zinc blende GaAs, Ga-site Fe, 1 in 16 / HSE06 (remark: doubtful) / net spin magnetization integrated over the cell 5 Bohr magnetons
InSc2YN4 (I4/mmm), neutral Y vacancy, 32-atom cell / LDA (remark: doubtful: the moment doesn't fit the electron count, so bands are partly filled on this k-mesh) / net spin magnetization integrated over the cell 1.317 Bohr magnetons / maximum atom-resolved spin moment 0.205 Bohr magnetons
AlN (F-43m), N-site O, 1 in 27 / r²SCAN+D3(BJ)-ATM (remark: doubtful) / net spin magnetization integrated over the cell 0.333 Bohr magnetons / maximum atom-resolved spin moment 0.001 Bohr magnetons
Ta2O5 (Cmmm), P substituting for O (site 3 of 3), 20% P / PBE / net spin magnetization integrated over the cell 1 Bohr magnetons / maximum atom-resolved spin moment 0.449 Bohr magnetons
Sn4S7Se (P3m1), As substituting for S (site 3 of 7), 1 in 21 / rev-vdW-DF2 / net spin magnetization integrated over the cell 1 Bohr magnetons / maximum atom-resolved spin moment 0.209 Bohr magnetons
GeSb2SeTe3, Te-site Cl (next to 3 Ge and 3 Sb) in a sheet, 1 in 12 / r2SCAN (remark: doubtful: the moment doesn't fit the electron count, so bands are partly filled on this k-mesh) / net spin magnetization integrated over the cell 0.556 Bohr magnetons / maximum atom-resolved spin moment 0.034 Bohr magnetons
CdMgS2 (P3m1), neutral Cd vacancy, 36-atom cell / PBE / net spin magnetization integrated over the cell 1.984 Bohr magnetons / maximum atom-resolved spin moment 0.239 Bohr magnetons
In4ZnCdO8 (F-43m), O-site N (next to 1 Cd and 3 In), 6.25% N / revPBE+D3(BJ) / net spin magnetization integrated over the cell 1 Bohr magnetons / maximum atom-resolved spin moment 0.493 Bohr magnetons
low-temperature Al11Mn4, Al-site Ge (site 3 of 6), 1 in 22 / r2SCAN (remark: doubtful: the moment doesn't fit the electron count, so bands are partly filled on this k-mesh) / net spin magnetization integrated over the cell 3.246 Bohr magnetons / maximum atom-resolved spin moment 2.319 Bohr magnetons
MnLi2N2 (P-3m1), neutral N vacancy, 45-atom cell / PBE0 / net spin magnetization integrated over the cell 28 Bohr magnetons / maximum atom-resolved spin moment 3.473 Bohr magnetons
Ta3NbO10 (Pmm2), Re substituting for Ta (7-fold site), 1 in 6 / PBE (remark: doubtful: the moment doesn't fit the electron count, so bands are partly filled on this k-mesh) / net spin magnetization integrated over the cell 1.333 Bohr magnetons / maximum atom-resolved spin moment 0.878 Bohr magnetons
MgCdZnO3 (P3m1), N substituting for O (next to 3 Cd and 1 Mg), 1 in 18 / AM05 / net spin magnetization integrated over the cell 1.037 Bohr magnetons / maximum atom-resolved spin moment 0.452 Bohr magnetons
4H-SnS2 (P63mc), As substituting for S (site 2 of 2), 1 in 16 / PBE+D3(BJ) (remark: doubtful: the moment doesn't fit the electron count, so bands are partly filled on this k-mesh) / net spin magnetization integrated over the cell 0.893 Bohr magnetons / maximum atom-resolved spin moment 0.177 Bohr magnetons
perovskite MgKF3 (Pm-3m), neutral Mg vacancy, 40-atom cell / LAK / net spin magnetization integrated over the cell 1.993 Bohr magnetons / maximum atom-resolved spin moment 0.214 Bohr magnetons
AlGa5N6 (P31m), N-site C (site 1 of 3), 5.56% C / PBEsol (remark: doubtful: the moment doesn't fit the electron count, so bands are partly filled on this k-mesh) / net spin magnetization integrated over the cell 0.850 Bohr magnetons / maximum atom-resolved spin moment 0.169 Bohr magnetons
Zn2CdTe3 (P3m1), neutral Cd vacancy, 24-atom cell / PBEsol+D3(BJ)+U (remark: doubtful: the moment doesn't fit the electron count, so bands are partly filled on this k-mesh) / net spin magnetization integrated over the cell 0.631 Bohr magnetons / maximum atom-resolved spin moment 0.069 Bohr magnetons
Cr2CoO4 (I4_1/amd), Co-site In, 1 in 4 / PBEsol (remark: doubtful: the moment doesn't fit the electron count, so bands are partly filled on this k-mesh) / net spin magnetization integrated over the cell 15.9 Bohr magnetons / maximum atom-resolved spin moment 2.804 Bohr magnetons
InSb (P3m1), neutral In on the Sb site, 36-atom cell / r2SCAN (remark: doubtful) / net spin magnetization integrated over the cell 0.160 Bohr magnetons / maximum atom-resolved spin moment 0.014 Bohr magnetons
TaLaMg2O6 (R-3), La-site Ba, 1 in 4 / PBEsol / net spin magnetization integrated over the cell 0.998 Bohr magnetons / maximum atom-resolved spin moment 0.078 Bohr magnetons
SnPb2I6 (P-3m1), neutral Cu in an interstitial position, 36-atom cell / r²SCANh (remark: doubtful) / net spin magnetization integrated over the cell 0.499 Bohr magnetons / maximum atom-resolved spin moment 0.063 Bohr magnetons
PtHfSSe3 (Pm), neutral Hf vacancy, 24-atom cell / PBE / net spin magnetization integrated over the cell 0.000 Bohr magnetons / maximum atom-resolved spin moment 0.000 Bohr magnetons
BiFe2AlO6 (R3), neutral Bi vacancy, 40-atom cell / r²SCAN+rVV10 / net spin magnetization integrated over the cell 3 Bohr magnetons / maximum atom-resolved spin moment 3.746 Bohr magnetons
RbCs3Br2I2 (R-3m), I-site S, 1 in 8 / PBEsol / net spin magnetization integrated over the cell 1 Bohr magnetons
SiSn (R-3m), Si-site Co, 1 in 14 / PBE / net spin magnetization integrated over the cell 1 Bohr magnetons / maximum atom-resolved spin moment 0.821 Bohr magnetons
TiZrPb2O6 (Pmm2), Pb-site Sb, 1 in 8 / PBE (remark: doubtful) / net spin magnetization integrated over the cell 0.000 Bohr magnetons / maximum atom-resolved spin moment 0.000 Bohr magnetons
InGa3N4 (P3m1), C substituting for N (site 3 of 4), 25% C / PBEsol (remark: doubtful) / net spin magnetization integrated over the cell 0.190 Bohr magnetons / maximum atom-resolved spin moment 0.075 Bohr magnetons
NiO (R-3m), Ni-site Fe, 1 in 14 / r2SCAN / net spin magnetization integrated over the cell 2.001 Bohr magnetons / maximum atom-resolved spin moment 3.531 Bohr magnetons
SnCdO3 (R32), O-site N (4-fold site), 8.33% N / PBE / net spin magnetization integrated over the cell 1.002 Bohr magnetons / maximum atom-resolved spin moment 0.747 Bohr magnetons
GeC3O8 (C2), O-site N (site 4 of 4), 12.5% N / PBEsol / net spin magnetization integrated over the cell 1 Bohr magnetons / maximum atom-resolved spin moment 0.435 Bohr magnetons
NiMnF4 (Cmmm), Ni-site Bi, 1 in 4 / r2SCAN / net spin magnetization integrated over the cell 15 Bohr magnetons / maximum atom-resolved spin moment 4.204 Bohr magnetons
GaBN2 (P3m1), neutral B vacancy, 36-atom cell / PBEsol (remark: doubtful: the moment doesn't fit the electron count, so bands are partly filled on this k-mesh) / net spin magnetization integrated over the cell 1.734 Bohr magnetons / maximum atom-resolved spin moment 0.287 Bohr magnetons
VNa3O4 (I-42m), vanadium-site Ti, 1 in 4 / r²SCAN+D3(BJ)-ATM / net spin magnetization integrated over the cell 1 Bohr magnetons / maximum atom-resolved spin moment 0.219 Bohr magnetons